Simulation summary

SMoO$_6$ (P42$_1$2) was studied in GGA-PBEsol, where its calculated direct gap E$_g$,dir equals 0.423 eV.
Within GGA-PBEsol, Mg$_6$N$_2$PSb (P4/mmm) (ε = -3.6% along [110], all other strain components zero) is found to have a calculated direct gap E$_g$,dir of 1.025 eV.
the indium aluminum antimonide InAl$_5$Sb$_6$ (P31m) was studied in GLLB-SC, where its calculated direct gap E$_g$,dir equals 1.542 eV.
Within GGA-PBE, ZnSnSi2O7 (C2) is found to have a calculated direct gap E$_g$,dir of 3.091 eV.
Within HSE06@PBE, PZO (P4mm) ((001)-plane biaxial strain: -1%) is found to have a calculated direct gap E$_g$,dir of 3.787 eV.
Within GW (G0W0 from LDA), ordered Cs$_{0.5}$Li$_{1.5}$S (P-3m1) ((0001)-plane biaxial strain: +2%) is found to have a calculated direct gap E$_g$,dir of 4.566 eV.
Within PBE+D3, the cadmium zinc sulfide CdZn$_2$S$_3$ (R3) ((0001)-plane biaxial strain: +2%) is found to have a calculated direct gap E$_g$,dir of 1.515 eV.
the lanthanum yttrium scandium oxide LaYSc$_2$O$_6$ (P-3m1) was studied in r²SCAN, where its calculated direct gap E$_g$,dir equals 3.798 eV.